Within r2SCAN+rVV10, intermetallic BaSr₂Pd (No. 63) is found to have an imaginary part of the interband dielectric function at 3 eV of 4.9 and an imaginary part of the interband dielectric function at 5 eV of 2.4.
Within r2SCAN+rVV10, calcium tin telluride (CaSn₂Te₄) (No. 63) is found to have an imaginary part of the interband dielectric function at 0.5 eV of 27, an imaginary part of the interband dielectric function at 0.75 eV of 47, an imaginary part of the interband dielectric function at 1 eV of 25, an imaginary part of the interband dielectric function at 1.25 eV of 14, an imaginary part of the interband dielectric function at 1.5 eV of 16 and an imaginary part of the interband dielectric function at 2 eV of 17.
Within r2SCAN, intermetallic Ta₃MoCr₈ (No. 156) is found to have an imaginary part of the interband dielectric function at 0.5 eV of 98, an imaginary part of the interband dielectric function at 0.75 eV of 59, an imaginary part of the interband dielectric function at 1 eV of 38, an imaginary part of the interband dielectric function at 1.25 eV of 37, an imaginary part of the interband dielectric function at 1.5 eV of 36 and an imaginary part of the interband dielectric function at 2 eV of 38.
Co8In (I4/mmm) was studied in r2SCAN, where its imaginary part of the interband dielectric function at 0.5 eV equals 90, its imaginary part of the interband dielectric function at 0.75 eV equals 47, its imaginary part of the interband dielectric function at 1 eV equals 39, its imaginary part of the interband dielectric function at 1.25 eV equals 32, its imaginary part of the interband dielectric function at 1.5 eV equals 28 and its imaginary part of the interband dielectric function at 2 eV equals 23.
intermetallic Sc₅ZrPd₄ (No. 123) was studied in r2SCAN, where its imaginary part of the interband dielectric function at 3 eV equals 5.6 and its imaginary part of the interband dielectric function at 5 eV equals 12.
Within r2SCAN, intermetallic La₈MgAl₂ (No. 71) is found to have an imaginary part of the interband dielectric function at 0.5 eV of 90, an imaginary part of the interband dielectric function at 0.75 eV of 63, an imaginary part of the interband dielectric function at 1 eV of 52, an imaginary part of the interband dielectric function at 1.25 eV of 40, an imaginary part of the interband dielectric function at 1.5 eV of 35 and an imaginary part of the interband dielectric function at 2 eV of 24.
LaPdPO (P4/nmm) was studied in r2SCAN, where its imaginary part of the interband dielectric function at 0.5 eV equals 12, its imaginary part of the interband dielectric function at 0.75 eV equals 2.7, its imaginary part of the interband dielectric function at 1 eV equals 1.8, its imaginary part of the interband dielectric function at 1.25 eV equals 1.6, its imaginary part of the interband dielectric function at 1.5 eV equals 0.99 and its imaginary part of the interband dielectric function at 2 eV equals 1.8.
Within r2SCAN, intermetallic Ni₂PtAu (No. 129) is found to have an imaginary part of the interband dielectric function at 0.5 eV of 110, an imaginary part of the interband dielectric function at 0.75 eV of 57, an imaginary part of the interband dielectric function at 1 eV of 39, an imaginary part of the interband dielectric function at 1.25 eV of 30, an imaginary part of the interband dielectric function at 1.5 eV of 24 and an imaginary part of the interband dielectric function at 2 eV of 17.
intermetallic Au₃InBi (No. 11) was studied in r2SCAN, where its imaginary part of the interband dielectric function at 3 eV equals 9.8 and its imaginary part of the interband dielectric function at 5 eV equals 5.2.
Within r2SCAN, intermetallic La₂Ag₃ZnIn₄ (No. 115) is found to have an imaginary part of the interband dielectric function at 3 eV of 12 and an imaginary part of the interband dielectric function at 5 eV of 5.3.
intermetallic ZrPd₉In₂ (No. 123) was studied in r2SCAN, where its imaginary part of the interband dielectric function at 3 eV equals 12 and its imaginary part of the interband dielectric function at 5 eV equals 6.8.
lead zirconium oxide (PbZr₂O₂) (No. 139) was studied in r2SCAN, where its imaginary part of the interband dielectric function at 0.5 eV equals 17, its imaginary part of the interband dielectric function at 0.75 eV equals 20, its imaginary part of the interband dielectric function at 1 eV equals 14, its imaginary part of the interband dielectric function at 1.25 eV equals 13, its imaginary part of the interband dielectric function at 1.5 eV equals 11 and its imaginary part of the interband dielectric function at 2 eV equals 7.9.
Within r2SCAN, intermetallic ScNiRhAu (No. 47) is found to have an imaginary part of the interband dielectric function at 0.5 eV of 25, an imaginary part of the interband dielectric function at 0.75 eV of 25, an imaginary part of the interband dielectric function at 1 eV of 21, an imaginary part of the interband dielectric function at 1.25 eV of 19, an imaginary part of the interband dielectric function at 1.5 eV of 25 and an imaginary part of the interband dielectric function at 2 eV of 38.
intermetallic La₂Ir₃PtGa₄ (No. 115) was studied in r2SCAN, where its imaginary part of the interband dielectric function at 0.5 eV equals 65, its imaginary part of the interband dielectric function at 0.75 eV equals 43, its imaginary part of the interband dielectric function at 1 eV equals 36, its imaginary part of the interband dielectric function at 1.25 eV equals 26, its imaginary part of the interband dielectric function at 1.5 eV equals 24 and its imaginary part of the interband dielectric function at 2 eV equals 16.
MoPd9Cu2 (P4/mmm) was studied in r2SCAN, where its imaginary part of the interband dielectric function at 3 eV equals 14 and its imaginary part of the interband dielectric function at 5 eV equals 5.4.
Within r2SCAN+rVV10, aluminum tin selenide (AlSnSe) (No. 166) is found to have an imaginary part of the interband dielectric function at 3 eV of 4.1 and an imaginary part of the interband dielectric function at 5 eV of 13.
Within r2SCAN, intermetallic GdURu₂ (No. 123) is found to have an imaginary part of the interband dielectric function at 0.5 eV of 97, an imaginary part of the interband dielectric function at 0.75 eV of 62, an imaginary part of the interband dielectric function at 1 eV of 45, an imaginary part of the interband dielectric function at 1.25 eV of 31, an imaginary part of the interband dielectric function at 1.5 eV of 28 and an imaginary part of the interband dielectric function at 2 eV of 25.
Within r2SCAN, intermetallic W₃MoCr₄ (No. 123) is found to have an imaginary part of the interband dielectric function at 3 eV of 26 and an imaginary part of the interband dielectric function at 5 eV of 22.
intermetallic Cu₄Ag₃Au₂ (No. 12) was studied in r2SCAN, where its imaginary part of the interband dielectric function at 3 eV equals 6.0 and its imaginary part of the interband dielectric function at 5 eV equals 4.6.
Within r2SCAN, Y3MgZn2 (P4/mmm) is found to have an imaginary part of the interband dielectric function at 3 eV of 11 and an imaginary part of the interband dielectric function at 5 eV of 4.9.
intermetallic ScIrIn₅ (No. 123) was studied in r2SCAN, where its imaginary part of the interband dielectric function at 3 eV equals 15 and its imaginary part of the interband dielectric function at 5 eV equals 7.5.
Within r2SCAN, intermetallic ScPt₃Ga₂ (No. 194) is found to have an imaginary part of the interband dielectric function at 0.5 eV of 50, an imaginary part of the interband dielectric function at 0.75 eV of 44, an imaginary part of the interband dielectric function at 1 eV of 40, an imaginary part of the interband dielectric function at 1.25 eV of 26, an imaginary part of the interband dielectric function at 1.5 eV of 17 and an imaginary part of the interband dielectric function at 2 eV of 11.
iridium indium boride (Ir₂InB₂) (No. 70) was studied in r2SCAN, where its imaginary part of the interband dielectric function at 0.5 eV equals 11, its imaginary part of the interband dielectric function at 0.75 eV equals 17, its imaginary part of the interband dielectric function at 1 eV equals 16, its imaginary part of the interband dielectric function at 1.25 eV equals 12, its imaginary part of the interband dielectric function at 1.5 eV equals 9.3 and its imaginary part of the interband dielectric function at 2 eV equals 13.
Within r2SCAN, Sr₂Ru₂Si₂C (No. 12) is found to have an imaginary part of the interband dielectric function at 3 eV of 9.5 and an imaginary part of the interband dielectric function at 5 eV of 5.8.